Calculated properties

Compound; Space group; System; Functional; Result
CaCuO2; P4/mmm; W substituting for Ca, with 25% tungsten; HSE06; density of states within about 0.4 eV of the Fermi level 0.214 states/eV per atom
LaFe2Ga9; P6/mmm; neutral Ga vacancy (10-fold site), 24-atom cell; GGA-PBEsol; density of states within about 0.4 eV of the Fermi level 0.480 states/eV per atom
CoNi6Cu; P4/mmm; neutral Co-on-Ni antisite defect (next to 4 Co and 8 Ni), simulation box of 32 atoms; r²SCAN+rVV10; "density of states within about 0.4 eV of the Fermi level 0.959 states/eV per atom; spin polarisation near the Fermi level -69.63 %; net spin moment of the cell 24.54 μB; largest spin moment on one atom 2.028 μB"
Ti2CoCu; P4mm; neutral Ti vacancy defect (site 3 of 6), simulation box of 48 atoms; GGA-PBEsol; "density of states within about 0.4 eV of the Fermi level 1.011 states/eV per atom; spin polarisation near the Fermi level -3.94 %; net spin moment of the cell 3.266 μB; largest spin moment on one atom 0.673 μB"
ditantalum silicide; I4/mcm; Mn substituting for Si, substituted fraction x = 1/8; LAK; density of states within about 0.4 eV of the Fermi level 0.529 states/eV per atom
Nb2Pt9Al; P4/mmm; -; GGA-PBEsol; density of states within about 0.4 eV of the Fermi level 0.737 states/eV per atom
Zr2Ti3CrN6; P-1; Sc substituting for Zr, 1 in 4; GAM; "density of states within about 0.4 eV of the Fermi level 0.436 states/eV per atom; spin polarisation near the Fermi level 1.47 %; net spin moment of the cell 3.948 μB; largest spin moment on one atom 2.560 μB"
HfPd3; R-3m; -; LDA; density of states within about 0.4 eV of the Fermi level 0.211 states/eV per atom
ordered In0.75Ga0.25Te; Pmmm; neutral Te self-interstitial, simulation box of 32 atoms; LDA; density of states within about 0.4 eV of the Fermi level 0.406 states/eV per atom
HfTa2C2; Immm; neutral Ta-on-Hf antisite defect, simulation box of 35 atoms; HSE03; density of states within about 0.4 eV of the Fermi level 0.277 states/eV per atom
Pb3Sn2HgSe6; P-1; Sb substituting for Pb (site 2 of 2), substituted fraction x = 1/9; GGA-PBEsol; density of states within about 0.4 eV of the Fermi level 0.192 states/eV per atom
BaAu8Zn4; C2/m; Pt substituting for Au (14-fold site), substituted fraction x = 1/16; GGA-PBEsol; density of states within about 0.4 eV of the Fermi level 0.292 states/eV per atom
Hf4TaSe10; P-3m1; neutral interstitial F, simulation box of 45 atoms; HSE06+D3(BJ); density of states within about 0.4 eV of the Fermi level 0.177 states/eV per atom
NbB3; C2/c; W substituting for Nb, with 8.33% tungsten; HSE06; density of states within about 0.4 eV of the Fermi level 0.200 states/eV per atom
Heusler NbRu2Al; -; -; r²SCAN+rVV10; density of states within about 0.4 eV of the Fermi level 0.072 states/eV per atom
ordered Hf0.5Zr0.5Ni2; F-43m; neutral Ni-on-Zr antisite defect, simulation box of 24 atoms; r²SCAN+rVV10; density of states within about 0.4 eV of the Fermi level 0.771 states/eV per atom